Simulation summary

rev-vdW-DF2 gives CCHCHCHCH(C)O adsorbed on Ru(10-15) a d(C_ads–Ru_surf), shortest of 2.00 angstrom, a d(O_ads–Ru_surf), shortest of 1.94 angstrom, a longest C–C bond in the adsorbed species of 1.54 angstrom and a d(C–O) in the adsorbate of 1.44 angstrom.
rev-vdW-DF2 gives CH3C(O)CCCH2 adsorbed on Ru/Si-terminated CsCl-type RuSi(110) a d(C_ads–Ru_surf), shortest of 2.14 angstrom, a d(C_ads–Si_surf), shortest of 1.89 angstrom, a d(O_ads–Ru_surf), shortest of 2.20 angstrom, a longest C–C bond in the adsorbed species of 1.50 angstrom and a d(C–O) in the adsorbate of 1.27 angstrom.
rev-vdW-DF2 gives CoCp2 adsorbed on bare RuAl(110) (coverage 1.00 per nm², intact) (remark: partly dissociated, with a bond stretched by over 18%; at best metastable, as a reacted form is lower in r2SCAN+rVV10) a length of the shortest adsorbate-to-surface C-Ru bond of 2.13 angstrom.